Computed values

## La3Ag2NiSn3 (space group P-62m)
GGA-PBEsol results
bulk modulus: 75 GPa

## LiUO3 (space group R-3c)
r²SCAN results
bulk modulus: 131 GPa

## MgMoN2 (space group R-3m), lattice parameters set to MgTiN2 values
r²SCAN results
bulk modulus: 254 GPa

## ScRh4In3 (space group Pmmm)
PET-OMat-S (machine-learned potential) results
bulk modulus: 145 GPa